formula	space group	system	functional	remark	result
β-Ga2O3	C2/m	Mg on Ga's site next to S on O's site, charge 0, spin 1/2, on the O site with 3 Ga at a mean 1.91 Å and the Ga site with 6 O at a mean 2.00 Å, about C1 symmetry, nucleus: O with 3 Ga at 1.86 to 2.03 Å and 1 Mg at 2.14 Å, 2.98 Å from the atom with the most spin	DD-PBE0 on HSE06 geometries	this charge is never the stable one	isotropic hyperfine parameter a for ¹⁷O -8.61 MHz; axial component of the ¹⁷O hyperfine tensor, (A∥ − A$_{iso}$)/2 -3.17 MHz; Voronoi atomic spin population ρ 0.018 electrons
amorphous multicomponent oxide with In, Ga and Zn cations in a mole ratio of 1:3:6	-	Zn atom (neighbours O at 1.86, 1.95 and 2.05 Å; H at 1.67 Å; nearest metal Zn at 2.72 Å; 1.67 Å from the defect) at interstitial H (charge -1; as H on metal; nearest metals Zn at 1.7 Å, Ga at 1.9 Å, Zn at 2.1 Å, Ga at 2.4 Å and Zn at 2.9 Å)	HSE06 on r2SCAN geometries	such values missed their lab check; a learned potential made the glass; usually not the lowest form at this charge	nuclear quadrupole coupling constant C_Q of ⁶⁷Zn -25.4 MHz; asymmetry η$_{Q}$ of the quadrupole coupling tensor 0.23
amorphous phase of MgAl$_{2}$O$_{4}$	-	one N2 molecule, at one cell's bottleneck, in a ring of 5 Al, 1 Mg and 6 O atoms, centred 1.71 Å from the nearest atom of the undisturbed glass, closest contact N to O 2.21 Å	rev-vdW-DF2 on r2SCAN+rVV10 geometries	not checked against measurements; a learned potential made the glass; bonds of the glass change; the gas is partly an ion, which semilocal DFT favours; a lower path may be missing	energy barrier for permeation from the gas phase to the highest saddle point on the most favourable path through the glass 3.69 eV; E$_{TS}$ − E$_{min}$ for diffusion (TS: highest point of the easiest path through the glass, min: lowest-energy site) 2.90 eV
amorphous SiO$_{2}$ surface bearing 4.1 OH per square nanometer	-	etch step (*O)SiF3 + HF(g) + MeOH(g) → *OH + CH3OH(g) + SiF4(g) (HF breaking the last Si-O back bond, with MeOH as the proton's relay; once the site has reacted with 2 HF), initial coordination shell of the reacting Si: 3 F at 1.56, 1.57 and 1.57 Å plus 1 O at 1.60 Å, scissile bond 1.60 Å, supercell area 1.45 nm²	rev-vdW-DF2//r2SCAN+rVV10	not checked against measurements; a better way to the gas may need less; one patch of a glass that a learned potential made; one site of one small amorphous model; the surface is metastable, as it has a lower form	energy required to desorb both gaseous products 0.92 eV
amorphous multicomponent oxide with In, Ga and Zn cations in a mole ratio of 2:3:1	-	O atom (neighbours Ga at 1.88 Å (which has 4 O), Zn at 1.94 Å (4 O), In at 2.33 Å (5 O); 1.53 Å from the defect) at an O vacancy (charge +2; the missing O was bonded to 2 In, 1 Ga and 1 Zn; nearest metals Ga at 1.7 Å, Zn at 2.1 Å, In at 2.4 Å, In at 2.5 Å and In at 3.5 Å)	r2SCAN with half a core hole	such values missed their lab check; a learned potential made the glass; includes a lasting rearrangement of the glass	E$_{onset}$(with defect) − E$_{onset}$(without defect) for the same atom's O K-edge absorption -0.12 eV; ΔE$_{centroid}$ (O K-edge XAS, relative to the same atom without the defect) -1.17 eV
restructured a-Si$_{3}$N$_{4}$ with NH$_{2}$ and NH	-	recoil ejection of N from the surface, N sitting 2.80 Å below the top atom, 3-fold coordinated to substrate Si, one run after a 11.79 eV kick straight out along the normal, lateral cell area 1.16 nm², 0 K	r2SCAN molecular dynamics	a learned potential made the glass	E$_{kin}$,⊥ of the N atom at 4.35 fs 9.66 eV; E$_{kin}$,⊥ of the N atom at 9.57 fs 5.29 eV; E$_{kin}$,⊥ of the N atom at 17.35 fs 1.92 eV; E$_{kin}$,⊥ of the N atom at 27.85 fs 1.08 eV; E$_{kin}$,⊥ of the N atom at 41.35 fs 0.79 eV; E$_{kin}$,⊥ of the N atom at 57.85 fs 0.67 eV
Hf$_{0.5}$Zr$_{0.5}$O$_{2}$ (polar orthorhombic Pca2₁) doped with Lu on 6.25% of the cation sublattice and charge-balanced by vacancies on 1.56% of O sites	-	-2% biaxially strained (001) film, disorder represented by a single Hf$_{15}$Zr$_{15}$Lu$_{2}$O$_{63}$ SQS, concerted polarization flip along the tetragonal pathway	DFT (LDA)	not checked against measurements	polarisation switching barrier 36.7 meV per formula unit; energy of the switched state referenced to the as-built state, dopants staying on the same sites 11.0 meV per formula unit; switched charge density along c divided by two (P$_{s}$) 56.4 μC cm⁻²
alpha-BeO	-	(V$_{\mathrm{Be}}$–V$_{\mathrm{Be}}$) defect complex, minimum-energy configuration at every charge state	HSEsol	the spin is unsure; not checked against measurements	charge-state transition level (−/2−) referenced to the VBM 2.41 eV; pressure coefficient of ε(-1/-2) − E$_{V}$ 11 meV/GPa; pressure derivative of the (-1/-2) level depth below the conduction-band minimum 38 meV/GPa
protonolysis reaction ScBr$_{3}$ + (CH$_{3}$)$_{3}$CNH$_{2}$ → Sc((CH$_{3}$)$_{3}$CNH)Br$_{2}$ + HBr in the gas phase	-	-	ωB97X-D3(BJ)	-	internuclear separation of the reacting Sc–Br bond in the first reactant 2.41 Å; Mayer bond order (MBO) of the reactive Sc–Br bond in the first reactant 1.12; q(Sc) (Hirshfeld, reactant 1) 0.59 e; r(H-N) for the reacting bond of reactant 2 1.02 Å; Mayer's bond order for the reacting hydrogen-nitrogen bond in the second-listed reactant 0.99
Ru(0001)/β-Si$_{3}$N$_{4}$(0001) CSL heterointerface containing Al	-	areal solute density 1/1.58 nm⁻², commensurate 25:3 surface cells, θ = 30°, ε(Si$_{3}$N$_{4}$) = 2.6%, 2.6%	DFT (r2SCAN)	this method missed its lab check; an idealized interface, with no sites tried inside the Si3N4; the fracture surfaces are metastable; includes a transfer of charge that parted faces wouldn't have	solute-induced change in the work of separation per solute atom in the Rice-Wang model, solute on the Si$_{3}$N$_{4}$ side after fracture (negative = embrittling) 0.26 eV; W$_{sep}$(segregated) − W$_{sep}$(clean) per unit area, solute on the Si$_{3}$N$_{4}$ fracture surface 0.03 J/m^2
rutile SnO2	P42/mnm	Os on Sn's site, charge +3, spin 1/2, about D2h symmetry, nucleus: Sn with 6 O at 2.05 to 2.12 Å, 5.87 Å from the atom with the most spin, mean of 4 alike	DD-PBE0 on HSE06 geometries	-	Voronoi atomic spin population ρ 0.001 electrons
MgZn$_{3}$Se$_{4}$	P$\bar{4}$3m	Cu$_{\mathrm{Zn}}$ center, ordered phase of the alloy	DD-RSH-CAM	-	closest copper–selenium distance, charge state 0 2.47 Å; off-center displacement of Cu (charge state 0) 0.00 Å; closest copper–selenium distance, charge state -1 2.46 Å; off-center displacement of Cu (charge state -1) 0.01 Å
CuAl$_{2}$	I4/mcm	pair of Mn atoms, each substituting for Cu,, θ structure, 96-site cell, d = 2.33 Å (ideal site spacing 2.40 Å), 4 host atoms neighbouring both, moments antiparallel	PBEsol on rescaled r2SCAN geometries	not checked against measurements; the functionals find different magnetic states	E$_{bind}$ (> 0 attractive, < 0 repulsive) 0.371 eV
hydroxylated anatase TiO$_{2}$(001) with 4.7 terminal OH/nm²	-	reaction O-H* + O-Ti(OtBu)3* → (O)2Ti(OtBu)2* + tBuOH (later ligand exchange; following O-H* + Ti(OtBu)4 → O-Ti(OtBu)3* + tBuOH; the grafted Ti is bonded to one O and one OH of the surface), lateral cell area of 1.28 nm²	rev-vdW-DF2//r2SCAN+rVV10	r2SCAN+rVV10 missed its lab check on barriers	barrier height 0.21 eV; ΔE‡_rev (adsorbed products) 0.03 eV
wz-AlN:Be,Sn with 25% Be and 25% Sn as percentages of all cation sites	-	zero pressure, single Al$_{24}$Be$_{12}$Sn$_{12}$N$_{48}$ SQS realization, uniform (no nucleation or domain walls) switching through the layered hexagonal structure	HSE06 on r2SCAN+rVV10 geometries	not checked against measurements	polarisation switching barrier 300.7 meV per formula unit
wet-etch step in which aqueous F⁻ breaks the Si-Ge bond of the SiGe cluster model Si(SiH$_{3}$)$_{2}$(OH)-GeH$_{3}$	-	1 M etchant, 3 more waters treated explicitly, associative channel	r2SCAN-D4/SMD//B3LYP-D4	this method missed its lab check; a lower path may exist; ωB97M-V's barriers for Ge and SiGe are far above those from measured etch rates	Gibbs free energy barrier at 25 °C (largest rise from the reactants or any preceding minimum) 46.4 kJ mol⁻¹; log10 of the per-bond transition state theory rate in s⁻¹ at 25 °C in 1 M etchant 4.7
Pd$_{2}$Si	P$\bar{6}$2m	Be$_{\mathrm{Pd}}$ center, lowest-energy inequivalent site, rich limits bounded by the elemental phases or spontaneous vacancy formation, competing compounds not considered	RPBE on r2SCAN geometries	not checked against measurements	dissolution energy of Be from bulk Be (Pd-rich) 1.00 eV; dissolution energy of Be from bulk Be (Si-rich) 0.01 eV
amorphous InGaZnO$_{4}$ slab bearing 6.9 OH per square nanometer of surface	-	band of the scissor of SiH2 bonded to N and O (mixed with the C-C stretch of CH3 bonded to C; one mode per cell) at the reacting site before the step O-H* + O-SiH2(NEt2)* → (O)2SiH2* + HNEt2 (earlier: SiH2(NEt2)2 binds at O-H and loses NEt2 as HNEt2), A$_{cell}$ = 1.2 nm²	r2SCAN+rVV10	not checked against measurements; one small patch, and a learned potential made the glass	per-cell infrared absorption intensity for light polarized normal to the surface 13 km/mol
SnSSe over SnS$_{2}$ (S, Sn and Se planes from the bottom up) under AbC AcB-to-AbC BaC sliding	-	site letters run upward, cations lowercase and anions uppercase, layers constrained to equal in-plane lattice constants	rev-vdW-DF2	not checked against measurements	lattice parameter 3.715 Å; change in electrostatic potential difference across the slab (vacuum above minus vacuum below) -53.9 mV; magnitude of ΔP_2D/2 on switching (out-of-plane dipole per unit area) 0.239 pC/m
entrance-channel complex of the gas-phase abstraction reaction Sb(N(CH$_{3}$)$_{2}$)3 + Cl -> Sb(CH$_{3}$NCH$_{2}$)(N(CH$_{3}$)$_{2}$)2 + HCl	-	doublet spin state	PBE0-D3(BJ)//ωB97X-D3(BJ)	not checked against measurements	H(298 K) − ΣH(free reactants, 298 K) -172.4 kJ mol⁻¹
amorphous Al$_{2}$O$_{3}$/amorphous SiO$_{2}$ heterostructure	-	O atom (bonded to 1 Si at 1.70 Å and 2 Al at 1.85 to 1.94 Å; 4.7 Å from the defect's centre; 0.8 Å into the amorphous Al2O3 from the interface) at an O vacancy (charge +2; 2.6 Å into the amorphous Al2O3 from the interface) in a stack	HSE06 ΔSCF	atoms' shifts narrowly missed their lab check; one small model of the interface	XPS binding-energy shift of O 1s from the same atom's defect-free value 2.85 eV
bare NiSi(010), in the setting Pnma, whose b is the shortest axis	-	Cl atom (bonded to In, and to Ni of the surface) of intact adsorbed InCl3, coverage 0.89 per nm²	r2SCAN ΔSCF on r2SCAN+rVV10 geometries	not checked against measurements; the thin slab distorts; the surface is metastable, as it has a lower form; partly dissociated, with a bond stretched by over 18%; at best metastable, as a reacted form is lower	Cl 2p3/2 BE shift (after adding the work function of the surface without adsorbates, reference: Cl attached to In in InCl$_{3}$ vapor) -2.95 eV; Cl 2p3/2 BE shift, initial-state part (adsorbate-free surface WF added, reference: Cl bonded to In in gas-phase InCl$_{3}$) -0.23 eV; electronic relaxation part of the work-function-corrected chlorine 2p3/2 XPS shift vs. Cl attached to In in InCl$_{3}$ vapour (Φ of the adsorbate-free surface added) -2.72 eV
aqueous-phase rupture of the Si-H bond of the Si model Si(SiH$_{3}$)F$_{2}$-H by OH⁻ accompanied by N(CH$_{3}$)$_{4}$⁺	-	3 more waters included explicitly, 1 mol dm⁻³ etchant with its components already associated, proceeds associatively	PBE0-D3(BJ)/SMD//B3LYP-D4	this method missed its lab check; no saddle was found, so a constrained structure stands in for it; in ωB97M-V/SMD it lies below a neighboring minimum, so is no barrier from that side	free energy of the second transition state (Si–H bond breaking) relative to the isolated reactants at 25 °C -0.5 kJ mol⁻¹
clean Ir(111)	-	ordered monolayer of the thiol C6HF5S (R-SH → RS* + ½ H2, R = pentafluorophenyl), coverage 3.93 molecules nm⁻², 2 per surface cell	optB88-vdW on rev-vdW-DF2 geometries	this kind of calculation missed its lab check; such changes were mostly too negative; noisy by about 0.05 eV	work-function modification Δϕ due to the coating -0.26 eV
Cu	Fm$\bar{3}$m	pair of substitutional Ta and F atoms on the Cu sublattice, cell with 108 lattice sites, actual separation 2.01 Å, nominal site separation 2.53 Å, 4 mutual host neighbours	DFT (r2SCAN)	-	shortest F-Cu interatomic distance 2.45 Å; distance of the fluorine atom from its nominal lattice position 0.37 Å
3C-SiC	F$\bar{4}$3m	Mn$_{\mathrm{Si}}$ center, 3C polytype, charge -1, spin 2, about Cs symmetry, nucleus: Si with 4 C at 1.86 to 1.90 Å, 3.07 Å from the atom with the most spin, mean of 4 alike, the lower in isotropic coupling's size of 2 such	hybrid DFT (HSE06)	the isotropic part lacks core polarization	²⁹Si HFC A$_{xx}$ (principal value of smallest magnitude) -6.66 MHz; median-magnitude eigenvalue of A(²⁹Si) -7.04 MHz; silicon-29 hyperfine interaction along the principal axis of strongest coupling -8.60 MHz
amorphous multicomponent oxide with In, Ga and Zn cations in a mole ratio of 1:1:2	-	O atom (bonded to 2 In, 1 Ga and 1 Zn at 1.89 to 2.27 Å), non-defective cell, melt-quench realization 8	r2SCAN with semicore states	such values missed their lab check; a learned potential made the glass	¹⁷O quadrupole coupling constant (C_Q) -2.74 MHz
2H-MoSe2 (P63/mmc) with Te on 6.25% of the Se sites (2.0×10²¹ cm⁻³)	-	bulk layered crystal, periodic array of neutral dopants, at the undoped r2SCAN+rVV10 lattice, no spin-orbit coupling	TASK on r2SCAN+rVV10 geometries	not checked against measurements	no. of free carriers per dopant (host conduction or valence band) 0.00
diamond cubic Si	-	Co$_{\mathrm{i}}$ center, charge 0, spin 1/2, about D3d symmetry, nucleus: Si with 4 Si at 2.33 to 2.36 Å, 4.49 Å from the atom with the most spin, mean of 6 alike	hybrid DFT (HSE06)	not HSE06's ground state	Voronoi atomic spin population ρ -0.002 electrons; N$_{p}$↑ − N$_{p}$↓ in the atom's PAW sphere 0.001 electrons; atomic d spin population ρ$_{d}$ (PAW sphere) -0.001 electrons
pre-reaction complex for the gas-phase abstraction reaction Ta(CH$_{3}$)$_{3}$Cl$_{2}$ + Cl → Ta(CH$_{2}$)(CH$_{3}$)$_{2}$Cl$_{2}$ + HCl	-	doublet spin state	r2SCAN-D4//ωB97X-D3(BJ)	not checked against measurements	H(298 K) − ΣH(free reactants, 298 K) -47.0 kJ mol⁻¹
HfS$_{2}$ in space group P-3m1 doped to 1.7×10²¹ cm⁻³ with Br on the S sublattice (5.56% of sites)	-	non-SOC calculation, bulk layered phase, ordered array of charge-neutral dopants, undoped lattice constants from r2SCAN+rVV10	TASK on r2SCAN+rVV10 geometries	not checked against measurements	VBM energy of the doped crystal relative to the pristine VBM, after alignment at the host cores -0.130 eV; unfolded weight at the valence band edge E$_{v}$ 92 %; VBM weight on Br 2.1 %; VBM exchange splitting ΔE$_{ex}$ (minority − majority) 0.000 eV; host-core-aligned shift of the conduction band minimum (CBM) with doping -0.050 eV; unfolded spectral weight of the conduction band minimum 96 %
baddeleyite-type HfO$_{2}$	-	Rh$_{\mathrm{i}}$ center, charge 0, spin 1/2, about C1 symmetry, nucleus: O with 3 Hf at 2.10 to 2.14 Å and 1 Rh at 2.22 Å, 2.22 Å from the atom with the most spin	r2SCAN on HSE06 geometries	this charge is never the stable one; in a test radical the isotropic part was over 25% off the all-electron value	isotropic hyperfine parameter a for ¹⁷O -53.0 MHz; axial component of the ¹⁷O hyperfine tensor, (A∥ − A$_{iso}$)/2 -9.91 MHz